Computed values

Interstitial H (charge +1) in amorphous indium zinc oxide with an atomic In:Zn ratio of 1:3 was studied in DFT-r2SCAN (remark: not checked against measurements; a learned potential made the glass; with the core hole its sign may differ; some sites include a lasting rearrangement of the glass), where its 1σ spread of the initial-state O 1s core-level shift over 31 defect sites, each averaged over O within 4 Å of the defect excluding hydroxyl O, referenced to the same atoms without the defect equals 0.06 eV.
An O atom (neighbours Zn at 1.97 Å (which has 4 O), In at 2.10 Å (5 O), Zn at 2.10 Å (4 O), In at 2.33 Å (6 O); 1.61 Å from the defect) at an O vacancy (charge +2; the missing O was bonded to 1 In and 2 Zn; nearest metals Zn at 2.0 Å, Zn at 2.1 Å, In at 2.3 Å, Zn at 3.2 Å and In at 3.6 Å) in amorphous indium zinc oxide with an atomic In:Zn ratio of 5:1 (1 eV broadening applied, energy calibrant: measured ZnO peak) was studied in LAK with a full core hole on r2SCAN geometries (remark: such values missed their lab check; a learned potential made the glass), where its O K-edge absorption onset at a cross section of 0.25 Mb equals 531.22 eV, its centre of gravity of the oxygen K-edge X-ray absorption spectrum over 528–548 eV equals 538.31 eV, its energy position of peak 1 of 3 in the O K-edge X-ray absorption near-edge structure equals 532.9 eV, its hν at the 2nd of 3 O K-edge absorption maxima equals 534.9 eV and its energy of the 3rd of 3 absorption maxima at the oxygen K edge equals 541.4 eV.
the gas-phase silylation SiH2I2 + SiHCl3 → SiHI2SiCl3 + H2 was studied in ωB97X-D3(BJ), where its reaction entropy ΔS_r (298 K, 1 bar) equals -45.5 J/(mol K) and its ZPE contribution to the enthalpy of reaction equals -15.3 kJ mol⁻¹.
An In atom (bonded to 6 O; 3.65 Å from the defect) at an O vacancy holding one H (charge +1; as H on metal; the missing O was bonded to 4 In; nearest metals In at 2.1 Å, In at 2.2 Å, In at 2.4 Å, In at 2.7 Å and Zn at 3.0 Å) in amorphous InGaZnO_x (In/Ga/Zn molar ratio 2/1/3) was studied in DFT-r2SCAN (remark: not checked against measurements; a learned potential made the glass; without the cell's charged background, about 0.2 eV higher per unit of positive charge; with the core hole its sign may differ), where its In 1s binding energy shift without final-state effects, relative to the In average in the defect-free film equals -0.05 eV and its initial-state chemical shift of the In 1s XPS binding energy from the same atom's defect-free value equals 0.17 eV.
Within one-shot HSE06 on r2SCAN+rVV10 orbitals and geometries, an unsupported 6-cation-layer (001) slab cleaved from ferroelectric o-ZrO2 (Pca21) (polar c direction, each 53 Å² 1×2 cell carrying 2 OH⁻ on its positive polar surface and as many H⁺ on its negative one, with 1 Ce in place of Zr in the outermost cation plane on the negative side) (remark: the same calculation in r2SCAN+rVV10 missed its lab check) is found to have an E_seg of Ce from mid-film, negative = favorable of -0.554 eV per Ce.
Within RPBE//r2SCAN+rVV10, the reaction O-AlH2(NEtMe2)* + H2O → O-AlH(OH)(NEtMe2)* + H2 (co-reactant's ligand exchange; following O-H* + AlH3(NEtMe2) → O-AlH2(NEtMe2)* + H2; the grafted Al is bonded to one O of the surface) on low-cristobalite SiO2(101) carrying 4.9 single (Q³) SiOH groups per 100 Å² (periodic cell with a 1.63 nm² cross section) (remark: r2SCAN+rVV10 missed its lab check on barriers) is found to have a reaction barrier with respect to the adsorbed initial state of 0.79 eV, a barrier height measured from the separated reactants of 0.40 eV and a reverse barrier from the adsorbed products of 1.62 eV.
O migration toward the surface in the Mo/Si-terminated tetragonal MoSi2(110) slab (most weakly bound atom of a 9.3 atoms/nm² O adlayer (5 per cell), the rest remaining adsorbed, from its most stable site at a depth of 2.15–4.3 Å to its most stable subsurface site within 2.15 Å of the surface) was studied in RPBE on rescaled rev-vdW-DF2 geometries (remark: not checked against measurements; the saddle leads to a state with a displaced host atom; not the effective barrier, as the route passes a lower minimum that would trap the atom), where its transition-state energy relative to the initial state, excluding zero-point energy equals 0.32 eV.
Within HISS + transition-state theory with a kT/h prefactor, a near-interface Ge dangling bond with three Ge back-bonds at SiO2/Ge(001) (1.1 Å into the Ge from interface 2, total charge +1, reaction: Ge-H → bare Ge + H in a nearby bond) (remark: one path at one site in one model; the products have a lower arrangement; a carrier stays in the bands, so the reacting atoms have another charge; not checked against measurements) is found to have a base-10 logarithm of the reverse rate constant (s⁻¹) including zero-point energy at 125 °C of 5.0 and a base-10 logarithm of the reverse rate constant (s⁻¹) including zero-point energy at 400 °C of 8.5.
Within PBEsol ΔSCF on r2SCAN+rVV10 geometries, a C atom (bonded to H and 2 C, and to 2 Mo of the surface) of intact adsorbed (benzene)(1,3-cyclohexadiene)ruthenium on Mo(110) with one threefold-site O atom per two top-layer Mo atoms (2×1 periodicity) (areal coverage of 0.89 per square nanometer) (remark: not checked against measurements; partly dissociated, with a bond stretched by over 18%; at best metastable, as a reacted form is lower) is found to have a core-level C 1s binding-energy shift (relative to C bonded to H, 2 C and Ru in gaseous Ru(C6H6)(chd), a mean over 6 such atoms, after adding the adsorbate-free surface's work function) of -1.02 eV.
Within DFT-HSE06, F on N's site next to Fe on Ga's site in wurtzite GaN [P63mc] (in its lowest form at each charge) (remark: not checked against measurements) is found to have an ε(+2/+1) − E_VBM at ΔV/V = -1.5% (hydrostatic) of 1.070 eV, an ε(+2/+1) − E_VBM at ΔV/V = +1.5% (hydrostatic) of 1.052 eV, a thermodynamic transition level ε(+2/+1) relative to the valence band maximum under -2% biaxial strain in the (001) plane of 1.005 eV, a thermodynamic transition level ε(+2/+1) relative to the valence band maximum under +2% biaxial strain in the (001) plane of 0.962 eV, an ε(+2/+1) − E_VBM for the lowest-energy orientation under [100] uniaxial stress at -1% strain of 1.012 eV and an ε(+2/+1) − E_VBM for the lowest-energy orientation under [100] uniaxial stress at +1% strain of 1.030 eV.
Within DFT-HSE06, Al on Hf's site next to Ti on Hf's site in HfO2 [Pca21] (charge 0, spin 1/2, about C1 symmetry, nucleus: O with 1 Al at 1.88 Å, 1 Hf at 2.23 Å and 1 Ti at 2.70 Å, with the most spin) (remark: a lower, rearranged state exists; the electron may be partly the host's own) is found to have an isotropic hyperfine interaction with the oxygen-17 nucleus of -49.0 MHz, a ¹⁷O anisotropic HFCC A_aniso (A∥ = A_iso + 2A_aniso) of -114 MHz, a ¹⁷O NQCC of -12.0 MHz, an electric field gradient asymmetry parameter of 0.47, an atomic spin population (Voronoi partitioning) of 0.733 electrons and a l = 0 projected spin population in the atom's PAW sphere of 0.011 electrons.
Within RPBE on r2SCAN geometries, Mg substituted at the Ti position in non-crystalline Ru50Ti50 (average over sites) (remark: not checked against measurements; a learned potential made the glass; only 1 site gave a value; sites were chosen for an easy hop of the host's atom) is found to have an impurity–vacancy binding energy with a neighboring V_Ti (positive values mean attraction) of -0.01 eV and a migration barrier into a neighboring Ti vacancy of 0.31 eV.
gaseous ZrF4(CO) (name: carbonyltetrafluorozirconium) was studied in G0W0@ωB97X-D3(BJ)//ωB97X-D3(BJ) (remark: not checked against measurements), where its binding energy of the occupied level numbered 7 from the HOMO, degenerate sets counted once equals 21.0 eV, its binding energy of the occupied level numbered 8 from the HOMO, degenerate sets counted once equals 35.2 eV, its binding energy of the occupied level numbered 9 from the HOMO, degenerate sets counted once equals 36.3 eV and its binding energy of the occupied level numbered 10 from the HOMO, degenerate sets counted once equals 37.0 eV.
An In atom (bonded to 6 O; 2.98 Å from the defect) at interstitial H (charge +1; as a hydroxyl; nearest metals In at 2.4 Å, In at 2.4 Å, In at 2.7 Å, Ga at 2.7 Å and Ga at 2.9 Å) in amorphous indium gallium oxide with an atomic In:Ga ratio of 2:1 was studied in LAK on r2SCAN geometries (remark: such values missed their lab check, which had only other elements; a learned potential made the glass), where its ¹¹⁵In nuclear quadrupole coupling constant (C_Q) equals 122 MHz.
The recoil ejection of SiH from the surface of 4H-polytype SiC(0001) with a full layer of H, one on each top Si atom (kick 25° from the outward normal at a random open azimuth to the group SiH as a whole, which has 3 Si-C bonds to the surface and whose Si lies 1.49 Å below the highest atom, 0.98 nm² cell at 0 K, one trajectory after a recoil of 14.91 eV) was studied in r2SCAN molecular dynamics, where its sphere-integrated magnetic moment on the SiH fragment after 83.75 fs equals 0.25 μ_B and its sphere-integrated magnetic moment on the SiH fragment after 103.76 fs equals 0.27 μ_B.
Within LAK on r2SCAN geometries, an In atom (bonded to 5 O; to 6 O without the defect; 2.51 Å from the defect) at an O vacancy (charge +2; the missing O was bonded to 2 In and 1 Ga; nearest metals In at 1.7 Å, Ga at 2.1 Å, In at 2.5 Å, Ga at 2.8 Å and Zn at 3.0 Å) in amorphous InGaZnO_x (In/Ga/Zn molar ratio 2/3/1) (remark: such values missed their lab check, which had only other elements; a learned potential made the glass; includes a lasting rearrangement of the glass) is found to have a ¹¹⁵In nuclear quadrupole coupling constant (C_Q) of 325 MHz.
Within r2SCAN with a full core hole, an O atom (of a hydroxyl; neighbours Zn at 2.03 Å (which has 4 O), Zn at 2.05 Å (4 O), In at 2.47 Å (6 O); H at 0.968 Å; 0.97 Å from the defect) at interstitial H (charge +1; as a hydroxyl; nearest metals Zn at 2.5 Å, Zn at 2.5 Å, In at 2.8 Å, Zn at 3.4 Å and In at 3.5 Å) in a-InGaZnO4 (low density, 5.53 g/cc) (1 eV broadening applied, energy calibrant: measured ZnO peak) (remark: not checked against measurements; a learned potential made the glass) is found to have a X-ray absorption cross-section σ at O K-edge peak 1 of 3 of 1.56 Mb, an O K-edge XANES peak height (absolute cross section, 2nd of 3 peaks) of 0.87 Mb and an oxygen K-edge X-ray absorption cross section at peak 3 of 3 of 0.46 Mb.
Within TASK on r2SCAN+rVV10 geometries, 2H-WSe2 (P63/mmc) with P on 1% of the Se sites (3.2×10²⁰ cm⁻³) (bulk layered crystal, periodic array of neutral dopants, at the undoped r2SCAN+rVV10 lattice, no spin-orbit coupling) (remark: not checked against measurements; the mass is rough, as the band is strongly mixed) is found to have a v_doped/v_undoped (band velocity at the Fermi surface, supercell folding corrected) of 0.90.
S-doped monoclinic HfO2 (P21/c) with S on 3.12% of anion sites (no applied stress or strain, modeled with a Hf32O62S2 cell) was studied in r2SCAN+rVV10 (remark: not checked against measurements), where its calculated bandgap (counting any defect levels) equals 3.26 eV.
the surface reaction HCOOH_ads → HCOO_ads + H_ads on single-crystal Ir(100) was studied in harmonic transition-state theory on optB88-vdW//rev-vdW-DF2 (remark: the same calculation in rev-vdW-DF2 missed its lab check on barriers), where its log10 of the rate constant of the forward reaction in s⁻¹ at 200 °C equals 10.9, its log10 of the rate constant of the forward reaction in s⁻¹ at 300 °C equals 11.2, its log10 of the rate constant of the forward reaction in s⁻¹ at 400 °C equals 11.5, its lg(k_rev/s⁻¹) at 300 °C, site-normalised, unit coverages equals 4.2 and its log10 γ at 300 °C, γ = reaction probability per gas-surface collision equals 0.0.
Within DFT (LDA), perovskite SrHfO3 with 1 In and 1 Ta both substituting for Hf per 8 formula units (lowest-energy configuration located, stress-free, space-group symmetry P-1, a_pc ≤ b_pc ≤ c_pc, clamped single domain at 0 K) (remark: not checked against measurements) is found to have an effective k value along a over ±1 MV/cm of 31.1, an a-axis polarisation induced by a field of 1 MV/cm of 2.66 μC/cm² and an energy storage density at 1 MV/cm along the a axis of 1.32 J/cm³.
the oxidative addition RhCl(CO)(g) + HF(g) → RhHClF(CO)(g) was studied in transition-state theory with Eckart tunneling on PBE0-D3(BJ)//ωB97X-D3(BJ) (remark: the same calculation in ωB97M-V missed its lab check on rates; needs a change of spin, so may be far slower; another path, which needs no crossing of spins, may set the rate; may be far slower at low pressure), where its log10 of the HPL rate coefficient (cm³ molecule⁻¹ s⁻¹) on the singlet PES at 100 °C equals -19.6, its log10 of the HPL rate coefficient (cm³ molecule⁻¹ s⁻¹) on the singlet PES at 200 °C equals -18.1, its log10 of the HPL rate coefficient (cm³ molecule⁻¹ s⁻¹) on the singlet PES at 300 °C equals -17.0 and its log10 of the HPL rate coefficient (cm³ molecule⁻¹ s⁻¹) on the singlet PES at 400 °C equals -16.3.
the reaction OH* → H* + O* on Al/Rh-terminated RhAl(110) precovered with 8.9 O per nm² (1.01 nm² cell) was studied in r2SCAN+rVV10//rev-vdW-DF2 (remark: the same calculation in rev-vdW-DF2 missed its lab check on clean surfaces' barriers; the barrier may be too high, as the path starts above the reactants' lowest state; the surface itself rearranges; the layer rearranges into a higher form than its reference, and a lower one may exist; may include a further rebuilding of the surface), where its ΔE_TS relative to the clean surface (gas-phase reference for both) equals 0.46 eV.
The band of the rock of CH3 bonded to C (mixed with the C-C stretch of CH3 bonded to C; the 2nd highest in wavenumber of 3 such; one mode per cell) at the reacting site before the step Et* + H* → C2H6 (earlier: C2H6 dissociates at a bond to H) on bare (111)-oriented Rh (lateral cell size 1.0 nm²) was studied in rev-vdW-DF2 (remark: such values missed their lab check in r2SCAN+rVV10), where its harmonic vibrational frequency equals 949 1/cm.
the reaction Al(C2H5)Cl2* → Al(C2H5)Cl* + Cl* on Al-terminated D023-ZrAl3(110) was studied in rev-vdW-DF2 (remark: this method puts whole depositions too far uphill), where its ΔE of reaction with adsorbates at infinite separation equals 0.01 eV.
Within transition-state theory on r2SCAN+rVV10, the etch step CH3Cl(g) → CH3 (on 1 O) + Cl (on 1 Al), with the surface's O-Al and O-Al formed, and O-Al parted (CH3Cl breaking its C-Cl bond) on unterminated a-Al2O3 slab (periodic slab with a lateral area of 1.11 nm²) (remark: not checked against measurements; one patch of a glass that a learned potential made) is found to have a base-10 logarithm of the reaction rate in s⁻¹ per unoccupied site, starting from the gaseous reactant at 1 Torr and 250 °C of 0.5, a base-10 logarithm of the reaction rate in s⁻¹ per unoccupied site, starting from the gaseous reactant at 1 Torr and 600 °C of 1.3, a log₁₀[k(25 °C)/s⁻¹] for reaction from the adsorbed complex of -3.3, a log₁₀[k(250 °C)/s⁻¹] for reaction from the adsorbed complex of 3.5 and a log₁₀[k(600 °C)/s⁻¹] for reaction from the adsorbed complex of 7.1.
Within r2SCAN molecular dynamics, the recoil ejection of WH from the surface of initially bare W(110), then modified (added H: 21.2 per nm²) (kick along the outward normal to the group WH as a whole with ligands that it shared with its neighbours, which has 10 W-W, 3 W-H and 1 H-W bonds to the surface and whose W lies 1.21 Å below the highest atom, 0.85 nm² cell at 0 K, one trajectory after a recoil of 10.95 eV, the departing fragment being the kicked atoms with any ligands that hung on them, less any that have broken away) is found to have a force pulling the departing fragment back at t = 200.99 fs of 0.58 eV/Å and a force pulling the departing fragment back at t = 295.12 fs of -0.82 eV/Å.
Zinc replacing silicon (ZnSi) in NbSi2 [No. 180] (Δμ_i ≤ 0 and vacancy E_f ≥ 0 as the only bounds on the rich limits, no limits from other compounds) was studied in PBEsol on r2SCAN geometries (remark: not checked against measurements), where its heat of solution of bulk zinc at the Nb-rich limit equals 0.04 eV and its heat of solution of bulk zinc at the Si-rich limit equals 1.03 eV.
Within DFT-r2SCAN, the (1 0 0) face of Si2N2O [No. 36] (sinoite structure, axes c < b < a, 17.8 Å slab, relaxed in the 1×1 cell, a cut that shares one atomic plane's atoms between the two sides, with O outermost on both sides, for the outermost O atom) (remark: may depend on the slab's thickness; the clean faces are a reconstruction, which may need heat to form; the slab may have begun to change phase, so it may depend on the thickness) is found to have a z − z_bulk (z along the outward surface normal) of -0.58 Å, an in-plane displacement from the bulk position of 1.48 Å, a q_Bader of -1.59 e and a nearest O–Si separation of 1.706 Å.
Within r2SCAN+rVV10, a surface Si atom (bonded to 3 Si, and to Si of the adsorbate; 1.7 Å below the adsorbate-free surface's top heavy atom) beside reacted Si2H6 (split into H5NSi (with NH2 from the slab, with no bond to the surface) and SiH3 (on Si)) on silicon (100) surface (2×1) whose dimers each carry one hydrogen atom and one NH2 group, with all the groups on the same side of the row (areal coverage of 0.85 per square nanometer) (remark: other products may be lower) is found to have a Si-Si bond length (min) of 2.36 Å, a longest Si–Si bond of 2.41 Å and a d(Si–Si) to the adsorbate of 2.34 Å.
the transition state of the gas-phase ligand exchange Rh(hfac)(CO)2 + SiH2Cl2 → RhCl(CO)2 + SiH2ClOC(CF3)(CHC(CF3)(O)) (singlet path; hfac: hexafluoroacetylacetonate) was studied in ωB97X-D3(BJ), where its magnitude of ν_imag equals 131 1/cm and its Hirshfeld group charge Q of the atoms originating from the first reactant equals 0.16 e.
the IrCl(CO)3* → IrCl(CO)2* + CO* step on a mixed Al/Ir-terminated IrAl(110) slab carrying 5.9 co-adsorbed CH3 per nm² (simulation cell of 1.02 nm² in the surface plane) was studied in harmonic transition-state theory on optB88-vdW//rev-vdW-DF2 (remark: the same calculation in rev-vdW-DF2 missed its lab check on clean surfaces' barriers; may be too fast, as any rise to the separated fragments isn't counted), where its log10 of the rate constant of the forward reaction in s⁻¹ at 200 °C equals 8.4, its log10 of the rate constant of the forward reaction in s⁻¹ at 300 °C equals 9.2, its log10 of the rate constant of the forward reaction in s⁻¹ at 400 °C equals 9.7 and its base-10 logarithm of the reaction probability per incident gas molecule at 300 °C, if not blocked by the layer equals 0.0.